Calculated properties

crystal, case, functional, remark, stable charge with the Fermi level at the VBM of orthorhombic Hf0.5Zr0.5O2 [e], stable charge with the Fermi level at the CBM of orthorhombic Hf0.5Zr0.5O2 [e]
an O vacancy near the interface of orthorhombic Hf0.5Zr0.5O2(100) on amorphous Al2O3, "3.4 Å into the amorphous Al2O3 from interface 1, at a site bonded to 3 Al", r2SCAN meta-GGA, one site in one model; shallow levels aren't counted; the defect moves or rebonds away from this site; a lower structure may be missing, 2, 0.00
near-interface V_O–H defect in the o-Hf0.5Zr0.5O2(100)/a-SiO2 stack, "in o-Hf0.5Zr0.5O2, 1.8 Å away from interface 2", HISS, one site in one model; shallow levels aren't counted; the passivant doesn't stay bonded at the defect; its depth differs with its charge, 3, -1